Calculated properties

The (10-11) surface of Ca5P3H [P63/mcm] was studied in r2SCAN+rVV10 (remark: perhaps lowered by a distortion), where its surface energy equals 0.99 J/m².
Within DFT (PBEsol), a (1-11)-oriented surface of TiV5 [P-1] is found to have a surface energy of 2.53 J/m².
A (310)-oriented surface of aluminate sodalite Sr4Al6O12S was studied in r2SCAN meta-GGA (remark: may be polar), where its surface energy equals 1.43 J/m².
A (001)-oriented surface of PbTe2 [I4/mcm] was studied in r2SCAN+rVV10, where its surface energy equals 0.40 J/m².
The (001) surface of Sr2NiMoO6 [I4/m] was studied in r2SCAN+U, where its surface energy equals 1.25 J/m².
Within r2SCAN meta-GGA, a (3-2-12)-oriented surface of V8Co [R-3] is found to have a surface energy of 2.78 J/m².
Within r2SCAN meta-GGA, the (150) surface of Ti2ZnN [Cmcm] is found to have a surface energy of 1.78 J/m².
Within r2SCAN meta-GGA, the (11-20) surface of Pb3Zr2TiO9 [P3m1] is found to have a surface energy of 1.04 J/m².
Within r2SCAN meta-GGA, a (10-10)-oriented surface of HfPdAs [P-62m] is found to have a surface energy of 1.33 J/m².
Within r2SCAN+rVV10, a (100)-oriented surface of ordered InSb0.25As0.75 [P-43m] is found to have a surface energy of 0.78 J/m².
Within r2SCAN meta-GGA, a (10-10)-oriented surface of Ba3Ti3O6(BO3)2 [P-62m] is found to have a surface energy of 1.00 J/m².
Within r2SCAN meta-GGA, a (11-1)-oriented surface of K3AlO3 [C2/m] is found to have a surface energy of 0.39 J/m².